DFT results

HgBa4O (space group Cmcm) was studied in rev-vdW-DF2, where its net magnetization equals 0.00 μB per atom. Within r²SCAN+rVV10, Mo3TlS3 (space group P63/m) is found to have a net magnetization of 0.00 μB per atom. Within r2SCAN, AlNiCe (space group P-62m) is found to have a net magnetization of 0.00 μB per atom. Within r2SCAN, Al3Co4Ge (space group Pmmm) is found to have a net magnetization of 0.00 μB per atom. Cd5HgO6 (space group C2/m) was studied in r2SCAN, where its net magnetization equals 0.00 μB per atom. Within r2SCAN, Ta12Li3O31 (space group Pm) is found to have a net magnetization of 0.00 μB per atom. Within r2SCAN, PdScSi (space group Pnma) is found to have a net magnetization of 0.00 μB per atom. Nb2BC (space group Cmcm) was studied in r2SCAN, where its net magnetization equals 0.00 μB per atom. Within r2SCAN, Ga4CaSrO8 (space group P21) is found to have a net magnetization of 0.00 μB per atom. monoclinic YLiO2 was studied in r²SCAN0, where its net magnetization equals 0.00 μB per atom. Within r2SCAN, AlW2Si3 (space group P4mm) is found to have a net magnetization of 0.00 μB per atom. Aurivillius-phase Nb2Bi2SrO9 (space group Cmc21) was studied in HSEsol, where its net magnetization equals 0.00 μB per atom. zinc-blende InAs (space group F-43m) was studied in r²SCAN+rVV10, where its net magnetization equals 0.00 μB per atom. Within r2SCAN, SrSb (space group P-62m) is found to have a net magnetization of 0.00 μB per atom. Within HSE06, alumotantite (TaAlO4) is found to have a net magnetization of 0.00 μB per atom. Within HSE06, NaGaTe2 (space group I4/mcm) is found to have a net magnetization of 0.00 μB per atom. Within r²SCAN+rVV10, ScTe4 (space group P4/mcc) is found to have a net magnetization of 0.00 μB per atom. Within HSE06, Sc2TeS2 (space group Immm) is found to have a net magnetization of 0.00 μB per atom. Within HSE06+D3, chalcopyrite MgSiP2 (space group I-42d) is found to have a net magnetization of 0.00 μB per atom. Within PBEsol, Heusler InCu2Sc is found to have a net magnetization of 0.00 μB per atom. Al2PbO4 (space group Ama2) was studied in r2SCAN, where its net magnetization equals 0.00 μB per atom. TiCrLiO4 (space group Imma) was studied in r²SCAN+U, where its net magnetization equals 0.00 μB per atom. Within r²SCAN+rVV10, W2Ta (space group Fmmm) is found to have a net magnetization of 0.00 μB per atom. HgAg2GeTeS3 (space group Cm) was studied in HSE06, where its net magnetization equals 0.00 μB per atom. Y2SeS2 (space group Pnma) was studied in vdW-DF-cx, where its net magnetization equals 0.00 μB per atom. Sn2WO5 (space group P21/c) was studied in r²SCAN+rVV10, where its net magnetization equals 0.00 μB per atom. CrGaSe3 (space group Pnma) was studied in r2SCAN, where its net magnetization equals 0.00 μB per atom. ZnCa3O4 (space group P4/mmm) was studied in r²SCAN+rVV10, where its net magnetization equals 0.00 μB per atom. Within r²SCAN+U, ZnFeC2O6 (space group R-3) is found to have a net magnetization of 0.00 μB per atom. Within r2SCAN, MnNi6Ge (space group P4/mmm) is found to have a net magnetization of 0.81 μB per atom. HgAg2SiTeS3 (space group Cm) was studied in r²SCAN+rVV10, where its net magnetization equals 0.00 μB per atom. Within r²SCAN+rVV10, CaY3Ag4 (space group P4/mmm) is found to have a net magnetization of 0.00 μB per atom.